First-principles data

* the reaction CH3NH* → CH3N* + H* on Si-terminated tetragonal WSi2(112): harmonic transition-state theory on optB88-vdW//rev-vdW-DF2 (remark: the same calculation in rev-vdW-DF2 missed its lab check on barriers; the surface itself rearranges) log10 k_f(200 °C) in s⁻¹ -4.0, log10 k_f(300 °C) in s⁻¹ -1.3, log10 k_f(400 °C) in s⁻¹ 0.7, log10 of the reverse rate coefficient in s⁻¹ per surface site at 300 °C, for unit coverages of the reacting species -2.0
* surface step CH2CHCHCH2O* + O* → CH2CHCHCHO* + OH* on the (211) face of rhodium: harmonic transition-state theory on RPBE//rev-vdW-DF2 log10 of the forward rate constant in s⁻¹ at 200 °C, per site at unit coverages -1.1, log10 of the forward rate constant in s⁻¹ at 300 °C, per site at unit coverages 1.3, log10 of the forward rate constant in s⁻¹ at 400 °C, per site at unit coverages 3.1, log10 of the reverse rate coefficient in s⁻¹ per surface site at 300 °C, for unit coverages of the reacting species -7.8